Computed values

Compound	System	Method	Remark	per-cell infrared absorption intensity for light polarized normal to the surface [km/mol]
hydroxylated α-cristobalite SiO2(101) (single silanols, 4.9 OH/nm²)	band of the bend of OH bonded to Si (mixed with the Si-O stretch of OH bonded to Si; the lower in wavenumber of 2 such; one mode per cell) at the reacting site after the step O-H* + SiMe3(OEt) → O-SiMe2(OEt)* + CH4, 1.6 nm² per periodic cell	rev-vdW-DF2	not checked against measurements; the product may have lower forms	53
Si(001)-2×1 surface without adsorbates	band of the scissor of SiH2 bonded to C and Ge (one mode per cell) at the reacting site after the step SiH3CH3(g) → SiH2CH3* + H* (at neighbouring atoms of two dimers in one row (bare Ge and bare Ge)), 2.4 nm² per periodic cell	r2SCAN+rVV10	not checked against measurements; the product may have lower forms	19